DFT results

Task: estimate the GFN1-xTB (tight binding) result for InGaN2 (space group P-4m2).
Answer: total-energy difference E − E(ordered R3m) -28.26 meV/atom

Task: estimate the MACE-MPA-0 (machine-learned potential) result for In2PAs (space group P-4m2, no. 115).
Answer: total-energy difference E − E(ordered R3m) -5.033 meV/atom

Q: What does HSE06 hybrid DFT give for LiGaSe2 (space group R3m, no. 160) (ordered Pm structure with 50% unlike-atom pairs) (remark: doubtful: it includes the strain energy of another functional's geometry)?
A: The total-energy difference E − E(ordered R3m) is -0.021 meV/atom.

Q: What does PBE0 give for Bi3Sb5 (space group Cm, no. 8) (ordered Cm structure with 58% unlike-atom pairs) (remark: doubtful: it includes the strain energy of another functional's geometry)?
A: The total-energy difference E − E(ordered R3m) is -1.377 meV/atom.

Task: estimate the PW91 result for Cs4SnTeS3 (space group Cm, no. 8) (ordered Cm structure with 50% unlike-atom pairs) (remark: doubtful: it includes the strain energy of another functional's geometry).
Answer: total-energy difference E − E(ordered R3m) 0.046 meV/atom

Q: What does r²SCAN+D3(BJ) give for GaAlAs2 (space group F-43m, no. 216) (remark: doubtful: it includes the strain energy of another functional's geometry)?
A: The total-energy difference E − E(ordered R3m) is 0.027 meV/atom.

Task: estimate the HSEsol result for B2NP (space group R3m, no. 160) (ordered Pm structure with 50% unlike-atom pairs) (remark: doubtful: it includes the strain energy of another functional's geometry).
Answer: total-energy difference E − E(ordered R3m) 0.015 meV/atom

Q: What does r²SCAN+SOC give for Au2In3Sn (space group R-3m, no. 166) (ordered R-3m structure with 25% unlike-atom pairs) (remark: doubtful: it includes the strain energy of another functional's geometry)?
A: The total-energy difference E − E(ordered R3m) is 4.100 meV/atom.